DFT results

crystal; space group; case; method; remark; result
BaSrCuO2Br; R3m, #160; superlattice period 1 + 1; DFT-LDA; -; heat of formation -2.3 eV per atom
Ti2Mo2CN3; P3m1, #156; -; r2SCAN meta-GGA; doubtful: it includes the strain energy of another functional's geometry; heat of formation -0.9 eV per atom
monoclinic YHO2; -; -; DFT (PBE); -; calculated VBM–CBM gap 4.3 eV
ordered GeS0.5Te0.25Se0.25; Pm, #6; superlattice period 1 + 1; DFT-LDA; -; V/N 22 Å^3/atom
ordered In0.5Ga0.5S; -; 2D sheet, bilayer, parallel stacking, S over S; r2SCAN+D3(BJ); -; "lattice parameter a 3.708 Å; mean distance to the closest neighbouring atom 2.428 Å; height difference Δz between the highest and lowest atoms 13.56 Å; vertical separation of the two layer centers 8.655 Å"
NbSiC2; P6_3mc, #186; -; DFT (PBE); -; N(E) within ~0.4 eV of EF 0.400 states/eV per atom
ZrSeTe; -; sheet, two layers, parallel, Se over Zr; PBE+D3(BJ); -; "N(E) within ~0.2 eV of EF 0.250 states/eV per atom; interlayer binding energy Eb of the two sheets 0.402 J/m²"
Ba2AsPBr2; P1, #1; superlattice period 3 + 3; DFT (PBEsol); -; heat of formation -1.0 eV per atom